Calculated properties

Calculations on BaPbTi2O6 in P4/mmm with WC (remark: doubtful) yield an orientationally averaged effective hole mass (harmonic average) of 1.496 m_0.
Calculations on CdHg4ZnS6 in Cm with DFT (r2SCAN) yield an orientationally averaged effective hole mass (harmonic average) of 0.159 m_0.
Calculations on Al₃B₃N₅P in #156 with DFT-PBE yield an orientationally averaged effective hole mass (harmonic average) of 0.510 m_0.
With DFT-PBE, we obtain for cubic PbZrO3 in Pm-3m (remark: doubtful) an orientationally averaged effective hole mass (harmonic average) of 1.642 m_0.
Calculations on a freestanding sheet of stannic selenide with DFT (r2SCAN) yield an orientationally averaged effective hole mass (harmonic average) of 0.377 m_0.
With DFT-PBEsol, we obtain for ScCu₂AlO₄ in #164 (remark: doubtful) an orientationally averaged effective hole mass (harmonic average) of 1.248 m_0.
Calculations on Si2As2O in Cmc21 (-2.25% biaxial strain in the (100) plane, other dimensions held) with DFT-PBEsol yield an orientationally averaged effective hole mass (harmonic average) of 0.512 m_0, a ΔE vs. the undeformed cell of 4.041 meV/atom and an average in-plane stress (σ_xx + σ_yy)/2 (tensile > 0) of -1.421 GPa.
With vdW-DF-C09, we obtain for Cu2InAlO4 in P-3m1 (remark: doubtful) an orientationally averaged effective hole mass (harmonic average) of 3.528 m_0.
Calculations on W₄Se₇Te in #8 with PBE+D3(BJ) yield an orientationally averaged effective hole mass (harmonic average) of 0.888 m_0.
With DFT-PBE, we obtain for cotunnite-type SrH2 in Pnma (-2.4% biaxial strain in the (001) plane) an orientationally averaged effective hole mass (harmonic average) of 2.845 m_0, a ΔE vs. the undeformed cell of 4.427 meV/atom and an average in-plane stress (σ_xx + σ_yy)/2 (tensile > 0) of -1.916 GPa.
Calculations on CdMgTe₂ in #156 with mBJ yield an orientationally averaged effective hole mass (harmonic average) of 0.445 m_0.
With PBE+D3, we obtain for InB₂P₃ in #146 (under biaxial strain of +1% in the (112̄0) plane) an orientationally averaged effective hole mass (harmonic average) of 0.356 m_0.
Calculations on a freestanding sheet of WMoSe₄ (+1.6% equibiaxial in-plane strain) with optB86b-vdW yield an orientationally averaged effective hole mass (harmonic average) of 0.515 m_0.
With MS2, we obtain for CaCdF₄ in #123 ((100) biaxial strain, ε_∥ = +1.6%, ε_⊥ = 0) an orientationally averaged effective hole mass (harmonic average) of 2.071 m_0.
Calculations on WMo₃Se₃Te₅ in #156 with rev-vdW-DF2 yield an orientationally averaged effective hole mass (harmonic average) of 1.037 m_0.
With DFT-PBEsol, we obtain for Ba₂SrTi₃O₉ in #38 ((001) biaxial strain, ε_∥ = +1.6%, ε_⊥ = 0) an orientationally averaged effective hole mass (harmonic average) of 1.236 m_0, a ΔE vs. the undeformed cell of 6.918 meV/atom and an average in-plane stress (σ_xx + σ_yy)/2 (tensile > 0) of 5.753 GPa.
With PW91, we obtain for CdHgBr₄ in #115 an orientationally averaged effective hole mass (harmonic average) of 0.758 m_0.
With rev-vdW-DF2, we obtain for Si₂O₃H₂ in #148 (under uniaxial strain of +1.2% in the [0001] direction) (remark: doubtful) an orientationally averaged effective hole mass (harmonic average) of 7.061 m_0.
With DFT-PBEsol, we obtain for phenacite-type trigermanium tetranitride (under uniaxial strain of +0.75% in the [11̄00] direction) (remark: doubtful) an orientationally averaged effective hole mass (harmonic average) of 5.229 m_0.
Calculations on Ge3Si3N8 in Pm (-1.5% biaxial strain in the (100) plane, other dimensions held) with DFT-PBEsol (remark: doubtful) yield an orientationally averaged effective hole mass (harmonic average) of 1.629 m_0.
With DFT-PBE, we obtain for Cd₄ZnS₅ in #44 an orientationally averaged effective hole mass (harmonic average) of 0.314 m_0, a Hill-averaged shear modulus G_H of 19.70 GPa and an E_Hill of 52.88 GPa.
Calculations on Ag3AsO3 in R3c (-1% biaxial strain in the (0001) plane) with AM05 yield an orientationally averaged effective hole mass (harmonic average) of 1.158 m_0.
With DFT-PBE, we obtain for BeZnS₂ in #122 an orientationally averaged effective hole mass (harmonic average) of 0.459 m_0, a Hill-averaged shear modulus G_H of 46.78 GPa, an E_Hill of 117.5 GPa, an elastic modulus C11 of 124.9 GPa and an elastic modulus C12 of 59.85 GPa.
Calculations on SnSi₅Ge₆ in #8 (uniaxially strained by +2.4% along [100], zero transverse strain) with GFN1-xTB (tight binding) (remark: doubtful: the gap is so narrow that the bands may be inverted) yield an orientationally averaged effective hole mass (harmonic average) of 0.158 m_0.